Simulation summary

Pa2Fe3Co (P63/mmc) was studied in r²SCAN, for the best-conducting or the mean polarisation (remark: above a zero of ε1 at 0.43 eV that is too damped to count), where its energy of the lowest plasmon for the best-conducting or the mean polarisation equals 15.37 eV.